Calculated properties

* MgBe₃Te₄ (space group Pm), temperature: 300, carriers: holes, doping: 19: phonons at Γ and the response to a field (r2SCAN+rVV10) static permittivity, as AMSET was given it 8.2, polar phonon's effective energy 45 meV
* BaNb₂Te₄ (space group Pbcm), temperature: 600, bands: hse06, carriers: holes, doping: 19: phonons at Γ and the response to a field (r2SCAN) static permittivity, as AMSET was given it 16.8, polar phonon's effective energy 14 meV
* Sn2TeSe (space group P21/c), temperature: 600, bands: hse06, carriers: electrons, doping: 19: phonons at Γ and the response to a field (r2SCAN+rVV10) static permittivity, as AMSET was given it 35.0, polar phonon's effective energy 18 meV
* LiCuCl4 (space group P21/c): phonons at Γ and the response to a field (r2SCAN+U+rVV10) static permittivity, as AMSET was given it 9.1, polar phonon's effective energy 24 meV
* Cs₂PtIr₂Te₆ (space group P3̄1m), temperature: 300, bands: hse06, carriers: holes, doping: 19: phonons at Γ and the response to a field (r2SCAN+rVV10) static permittivity, as AMSET was given it 12.3, polar phonon's effective energy 10 meV
* Sc₃InO₆ (space group R3), temperature: 900, bands: hse06, carriers: electrons, doping: 19: phonons at Γ and the response to a field (r2SCAN) static permittivity, as AMSET was given it 17.0, polar phonon's effective energy 82 meV
* Cu₂BeSnTe₄ (space group I4̄): phonons at Γ and the response to a field (r2SCAN+rVV10) static permittivity, as AMSET was given it 14.7, polar phonon's effective energy 23 meV
* Mg₃MoO₆ (space group R3): phonons at Γ and the response to a field (r2SCAN) static permittivity, as AMSET was given it 17.2, polar phonon's effective energy 80 meV
* LaY3Rh3PtSbTe3 (space group Amm2), temperature: 600, bands: hse06, carriers: holes, doping: 19: phonons at Γ and the response to a field (r2SCAN+rVV10) static permittivity, as AMSET was given it 20.4, polar phonon's effective energy 21 meV
* NaIn₅Te₈ (space group I4̄m2), temperature: 600, bands: hse06, carriers: holes, doping: 19: phonons at Γ and the response to a field (r2SCAN+rVV10) static permittivity, as AMSET was given it 11.8, polar phonon's effective energy 14 meV
* Sr₄Cu₂O₇ (space group P2₁/c): phonons at Γ and the response to a field (r2SCAN+U) static permittivity, as AMSET was given it 14.0, polar phonon's effective energy 43 meV
* tetragonal zinc phosphide, temperature: 900, bands: hse06, carriers: holes, doping: 19: phonons at Γ and the response to a field (r2SCAN) static permittivity, as AMSET was given it 43.9, polar phonon's effective energy 18 meV